Calculated properties

slab model of the orthorhombic Pca21 Hf$_{0.5}$Zr$_{0.5}$O$_2$ (001) surface (free-standing, 6 cation layers), polar axis c, Hf and Zr in alternate planes, with 2 HCl taken up on each face per 26 Å² cell, faces named by its polarization as cut; PBEsol on r2SCAN+rVV10 geometries (remark: not checked against measurements; the film left that phase as it relaxed, and what it became depends on the search; rough, as the bare film leaves this phase); average adsorption energy E$_{ads}$ per HCl molecule, referenced to the clean slab (negative if favourable) -1.446 eV